First-principles data

| compound | space group | case | method | remark | isotropic ⁹¹Zr hyperfine coupling a [MHz] |
|---|---|---|---|---|---|
| monoclinic ZrO₂ | P2₁/c | Ti_Zr-C_O pair, charge -1, spin 1/2, on the O site with 4 Zr at a mean 2.21 Å, about C1 symmetry, nucleus: Zr with 6 O at 2.04 to 2.32 Å and 1 C at 2.26 Å, 2.26 Å from the atom with the most spin | PBEsol on HSE06 geometries | hardly checked against measurements for such a metal; this charge is never the stable one; the isotropic part is numerically unsure by about 3 MHz; the isotropic part lacks core polarization | -23.6 |
| ordered Hf₀.₅Zr₀.₅O₂ | Pc | point defect Y_Zr, polar orthorhombic phase, Hf and Zr in alternate (001) planes, charge 0, spin 1/2, about C1 symmetry, nucleus: Zr with 7 O at 1.98 to 2.27 Å, 3.12 Å from the atom with the most spin | DD-PBE0 on HSE06 geometries | a lower, rearranged state exists; the isotropic part is numerically unsure by about 3 MHz; the isotropic part lacks core polarization | 2.53 |
| corundum (Al₂O₃) | - | Zr_Al-Ge_Al pair, charge -1, spin 1/2, about C3 symmetry, nucleus: Zr with 6 O at 2.01 to 2.18 Å, part of the defect, 2.68 Å from the atom with the most spin | HSE06 | the isotropic part is numerically unsure by about 3 MHz; the isotropic part lacks core polarization | -27.6 |
| monoclinic HfO₂ | - | Zr_Hf-Y_Hf pair, charge +1, spin 1, about C1 symmetry, nucleus: Zr with 7 O at 2.00 to 2.27 Å, part of the defect, 3.65 Å from the atom with the most spin | r²SCAN on HSE06 geometries | the isotropic part is numerically unsure by about 3 MHz; the isotropic part lacks core polarization; in a test radical the isotropic part was over 25% off the all-electron value | 0.40 |
| α-quartz SiO2 | P3221 | F on O's site next to Zr on Si's site, charge 0, spin 1/2, about C1 symmetry, nucleus: Zr with 3 O at 1.92 to 1.95 Å and 1 F at 2.24 Å, part of the defect and with the most spin | PBEsol on HSE06 geometries | hardly checked against measurements for such a metal; this charge is never the stable one; much of the isotropic part may be the PAW potential's error; the isotropic part is numerically unsure by about 3 MHz; the orbital term is left out, and may be large; the isotropic part lacks core polarization | -352 |